{"compound": "ordered Sn0.2Ge0.4Si0.4", "space_group": "Cm, no. 8", "system": "(001) in-plane biaxial strain of +1.5%", "method": "GGA-PBEsol", "energy relative to the unstrained cell [meV/atom]": 4.362, "mean in-plane stress, positive in tension [GPa]": 1.990}
{"compound": "AlN", "space_group": "P6_3/mmc, no. 194", "system": "uniaxially strained by +1.5% along [11-20]", "method": "PET-MAD-S 1.6 (machine-learned potential)", "energy relative to the unstrained cell [meV/atom]": 3.113, "uniaxial stress, positive in tension [GPa]": 7.731}
{"compound": "NbVO4", "space_group": "Cmmm, no. 65", "system": "+3.6% biaxial strain parallel to (001), zero out-of-plane strain", "method": "MACE-MPA-0 (machine-learned potential)", "energy relative to the unstrained cell [meV/atom]": 30.25, "mean in-plane stress, positive in tension [GPa]": 10.71}
{"compound": "Ga6P5As", "space_group": "P-4m2, no. 115", "system": "uniaxially strained by +0.5% along [100]", "method": "GFN1-xTB (tight binding)", "energy relative to the unstrained cell [meV/atom]": 0.173, "uniaxial stress, positive in tension [GPa]": 0.486}